DFT results

| Crystal | System | Functional | Remark | Result |
|---|---|---|---|---|
| bare Mo(110) | reaction AlCl3 → AlCl2* + Cl* at a full inhibitor layer of aniline (bound by aniline → C6H6N* + ½ H2; 2.6 per nm²), 1.54 nm² cell, gas at 10 Pa | transition-state theory on r2SCAN+rVV10 | not checked against measurements; the inhibitors move aside, over an unknown barrier; the product can fall back, so it assumes a further step that takes 1 s; with estimated vibrations | log10 of the site-normalised net rate (s⁻¹) at 150 °C, parallel reactions not considered -19.4; log10 of the site-normalised net rate (s⁻¹) at 250 °C, parallel reactions not considered -15.7; log10 of the site-normalised net rate (s⁻¹) at 350 °C, parallel reactions not considered -13.2 |
| bare W(110) | (tert-butyl)(dimethylamino)dimethylsilane adsorbed, 1.13 nm² cell, gas at 10 Pa | transition-state theory on r2SCAN+rVV10 | - | log10 θeq of the intact molecule at 250 °C, neglecting reactions -4.1 |
| non-crystalline Si3N4 with 4.3 surface NH2 and 4.3 surface NH per square nanometer | reaction N-H* + Mn(EtCp)2 → N-Mn(EtCp)* + EtCpH (Mn(EtCp)2 = bis(ethylcyclopentadienyl)manganese), A = 1.16 nm² per cell | rev-vdW-DF2//r2SCAN+rVV10 | r2SCAN+rVV10 missed its lab check on barriers; its edge-sharing tetrahedra may be unusually reactive; one patch of a glass that a learned potential made; the gas's spin state is unsure; the slab has a lower form | energy of the transition state with respect to the separated reactants -0.36 eV |
| amorphous HfO2 with 6.7 OH per 100 Å² of surface | reaction O-H* + Mo(PhEt)2 → O-Mo(PhEt)(PhEt·H)* (Mo(PhEt)2 = bis(ethylbenzene)molybdenum), 1.19 nm² slab cell, gas phase at 10 Pa | transition-state theory on rev-vdW-DF2//r2SCAN+rVV10 | this method missed its lab check on sticking probabilities; a lower path may exist; crowded by its periodic images; one patch of a glass that a learned potential made; the product can fall back, so it assumes a further step that takes 1 s | log10 of the site-normalised net rate (s⁻¹) at 150 °C, parallel reactions not considered -8.5; log10 of the site-normalised net rate (s⁻¹) at 250 °C, parallel reactions not considered -9.9; log10 of the site-normalised net rate (s⁻¹) at 350 °C, parallel reactions not considered -10.8; log10 of the site-normalised net rate (s⁻¹) at 450 °C, parallel reactions not considered -11.5 |
| methylated amorphous SiO2 (a model of SiOCH), with 2.8 Si-CH3 and 1.4 OH per nm², carrying the product of O-H* + MoCp2H2 → O-MoH2(C5H5)* + CpH | reaction MoH2(C5H5)* + H2 → MoH3* + CpH, A = 1.45 nm² per cell | r2SCAN+rVV10 | not checked against measurements; one patch of a glass that a learned potential made; the slab may have a lower form | reaction energy between isolated reactants and isolated products 2.92 eV |
| TiN(111), with a full layer of NH in the places of the next N | reaction N-H* + HfCp(NMe2)3 → N-Hf(C5H5)(NMe2)2* + HNMe2 (HfCp(NMe2)3 = (cyclopentadienyl)tris(dimethylamido)hafnium), 0.93 nm² cell | optB88-vdW//r2SCAN+rVV10 | r2SCAN+rVV10 missed its lab check on barriers; a higher saddle may lie on the way; crowded by its periodic images; the saddle covers only part of the step | activation barrier from the adsorbed state 1.69 eV; energy of the transition state with respect to the separated reactants 0.58 eV |
| bare Ru(0001) | reaction Ru(acac)3 → C15H20O6Ru* + H* (by C-H scission; Ru(acac)3 = tris(acetylacetonato)ruthenium) at a full inhibitor layer of acetic acid (bound by AcOH → C2H3O2* + ½ H2; 7.6 per nm²), 1.57 nm² cell, gas at 10 Pa | transition-state theory on rev-vdW-DF2//r2SCAN+rVV10 | not checked against measurements; a higher saddle may lie on the way; a product has no bond to the surface, and might desorb; assumes that the H is carried off; the inhibitors move aside, over an unknown barrier; with estimated vibrations | log10 of the site-normalised net rate (s⁻¹) at 150 °C, parallel reactions not considered -32.2; log10 of the site-normalised net rate (s⁻¹) at 250 °C, parallel reactions not considered -27.3; log10 of the site-normalised net rate (s⁻¹) at 350 °C, parallel reactions not considered -24.0 |
| bare Cu(111) | reaction Ru(EtCp)2 → C14H17Ru* + H* (by C-H scission; Ru(EtCp)2 = bis(ethylcyclopentadienyl)ruthenium) at a full inhibitor layer of butylsilane (bound by SiH3(nBu) → SiC4H11* + ½ H2; 6.1 per nm²), less one molecule per cell,, 1.48 nm² cell, gas at 10 Pa | transition-state theory on rev-vdW-DF2//r2SCAN+rVV10 | not checked against measurements; a product has no bond to the surface, and might desorb; an unconfirmed saddle; assumes that the H is carried off; with estimated vibrations | log10 of the site-normalised net rate (s⁻¹) at 150 °C, parallel reactions not considered -26.2; log10 of the site-normalised net rate (s⁻¹) at 250 °C, parallel reactions not considered -21.3; log10 of the site-normalised net rate (s⁻¹) at 350 °C, parallel reactions not considered -17.9 |
| bare Co(0001) | reaction C6H9* + H2 → hexyne + H* at a full inhibitor layer of 3-hexyne (bound by hexyne → C6H9* + ½ H2; 3.4 per nm²), 1.47 nm² cell | r2SCAN+rVV10 | this method missed its lab check on layers' densities and losses; a higher saddle may lie on the way; a lower path may exist | energy of the transition state with respect to the separated reactants -0.26 eV; largest barrier from any local minimum along the path 0.27 eV |
| amorphous Al2O3 with 7.2 OH per 100 Å² of surface | reaction C6H12BO3* + H* → C6H13BO3 at a full inhibitor layer of pinacolborane (bound by HBpin + H* → BC6H12O2* + H2; 2.7 per nm²), A = 1.11 nm² per cell | transition-state theory on rev-vdW-DF2//r2SCAN+rVV10 | r2SCAN+rVV10 missed its lab check on layers' densities and losses; one patch of a glass that a learned potential made; the slab has a lower form | Arrhenius activation energy in the forward direction at 250 °C 0.54 eV; log10 k_fwd (k_fwd in s⁻¹) at 250 °C 7.9; common logarithm of the rate coefficient for the reverse process (per second) at 250 °C 12.3; activation energy from the local Arrhenius slope for gaseous product desorption at 250 °C 0.64 eV; decadic logarithm of the rate constant for release of the gaseous product from the surface in s⁻¹ at 250 °C 12.0 |
| OH-terminated a-MoO3 (4.1 OH/nm²) as a model for molybdenum native oxide | tetrakis(dimethylamido)hafnium adsorbed on a full inhibitor layer of 3-hexyne (bound by hexyne + H* → C6H11*; 2.7 per nm²), less one molecule per cell,, A = 1.46 nm² per cell | transition-state theory on rev-vdW-DF2//r2SCAN+rVV10 | not checked against measurements; one patch of a glass that a learned potential made; with estimated vibrations | Arrhenius parameter Ea of molecular desorption at 250 °C 0.83 eV; base-10 logarithm of the rate constant for desorption of the intact molecule in s⁻¹ at 150 °C 9.2; base-10 logarithm of the rate constant for desorption of the intact molecule in s⁻¹ at 250 °C 11.1; base-10 logarithm of the rate constant for desorption of the intact molecule in s⁻¹ at 350 °C 12.4 |